trigonal silver fulminate (AgNCO) (R-3) by hybrid DFT (HSE06) -> calculated smallest direct gap 4.252 eV